[r²SCAN+rVV10] C9H18N4O6 (space group P1, no. 1): electron DOS mass mde = 11 mₑ, effective conduction band density of states (300 K) = 9.2e+20 per cm³, energy distance from the lowest conduction band to the next = 0.29 eV, hole mass = 8.1 mₑ, valence band DOS mass = 9.3 mₑ, NV (300 K) = 7.1e+20 per cm³
[DFT-r2SCAN] Sc5Ir4In (space group P4/mmm, no. 123): interband part of Im ε(ω) at a photon energy of 3 eV = 11, interband part of Im ε(ω) at a photon energy of 5 eV = 16
[DFT-r2SCAN] Nb2CuSn (space group P4/mmm, no. 123): real part of the dielectric function at 633 nm = 0.32, imaginary permittivity ε″ at 633 nm = 17
[DFT-r2SCAN] Zr4PdAu (space group Cmmm, no. 65): first-neighbor distance r(Zr–Au) = 2.95 Å, first-neighbor distance r(Zr–Pd) = 2.95 Å
[DFT-r2SCAN] YB (space group P4/mmm, no. 123) (remark: metallic, and in good metals electrons carry most of the heat): bulk-to-shear modulus ratio = 1.30, speed of sound (longitudinal) = 5.72 km s⁻¹, transverse sound velocity = 3.53 km s⁻¹, average sound speed v_avg = 3.89 km s⁻¹, Debye temperature θD = 438 K, minimum lattice thermal conductivity = 1.0 W/mK
[r²SCAN+rVV10 shifted to the HSE06 gap] Cs2HgIBr3 (space group P2_1/m, no. 11): threshold energy for direct absorption of 1 per micrometer = 3.39 eV, calculated absorption onset energy minus bandgap = 0.04 eV, threshold energy for direct absorption of 10 per micrometer = 3.81 eV, α_direct at λ = 589 nm = 0.00 per μm, limiting efficiency of a 0.5-micrometre-thick solar cell based on the direct absorption spectrum = 1.8 %
[DFT-r2SCAN] Nb6FeNi (space group Pm-3, no. 200) (remark: metallic, and in good metals electrons carry most of the heat): bulk-to-shear modulus ratio = 2.29, speed of sound (longitudinal) = 5.82 km s⁻¹, transverse sound velocity = 3.06 km s⁻¹, average sound speed v_avg = 3.42 km s⁻¹, Debye temperature θD = 400 K, minimum lattice thermal conductivity = 1.0 W/mK
[DFT-r2SCAN] V7Ge (space group I4/mmm, no. 139): logarithmic volume derivative of the magnetic moment = 7.61, inverse volume compressibility = 160 GPa
[DFT-HSE06] Sr2CrSbO6 (space group Fm-3m, no. 225): calculated band gap = 3.2 eV
[DFT-r2SCAN] MnIr3 (space group C2/m, no. 12): density of states at the Fermi energy = 0.68 per eV per atom
[r²SCAN+rVV10] C12H14N2 (space group P2_1, no. 4): hole effective mass along a = 2.6 mₑ, effective mass of holes in the b direction = 3.4 mₑ
[DFT-r2SCAN] ScMgPd2 (space group Fm-3m, no. 225): interband part of Im ε(ω) at a photon energy of 0.5 eV = 46, interband part of Im ε(ω) at a photon energy of 0.75 eV = 12, interband part of Im ε(ω) at a photon energy of 1 eV = 5.0, interband part of Im ε(ω) at a photon energy of 1.25 eV = 2.6, interband part of Im ε(ω) at a photon energy of 1.5 eV = 1.9, interband part of Im ε(ω) at a photon energy of 2 eV = 8.8